DFT results

crystal	symmetry	case	theory	remark	result
Mo2GaB2	Pmmn	-	r2SCAN	-	bulk modulus 257 GPa
CdAl2B3	P-3m1	-	r2SCAN	-	volume 12 Å³ per atom
Pd30Rh6Te23	P1	-	r2SCAN	-	formation energy -0.3 eV per atom
Ti3Cu2O(2 1 1) surface	P4132	-	r2SCAN	-	surface energy 2.0 J/m²
Ra(NO3)2	P-1	(001) surface	r2SCAN+rVV10	-	surface energy 0.3 J/m²
Sr16UTa6TcO24N8	P1	-	r2SCAN	-	formation energy -2.7 eV per atom
Na12(CN2)5	C2/m	-	r2SCAN+rVV10	-	shear modulus 19 GPa; Young's modulus 47 GPa
PtSbPo(1 0 0) surface	P213	slab: large	BEEF-vdW, on RPBE's structures	-	adsorption energy of H by BEEF-vdW -0.02 eV; adsorption energy of CO by BEEF-vdW -0.52 eV; adsorption energy of H less that of CO by BEEF-vdW 0.50 eV
SnTa2O6	P-1	-	r2SCAN	-	density 6.60 g/cm³; cohesive energy 6.69 eV/atom
AmF2	Pnma	-	r2SCAN	-	shear modulus 21 GPa; Young's modulus 57 GPa
BaMgSe2	Pnma	-	r2SCAN+rVV10	-	formation energy -1.9 eV per atom
Mn4Ir7Ge6	Im-3m	-	r2SCAN	the magnetic order is undecided	net magnetic moment 1.1 μB per atom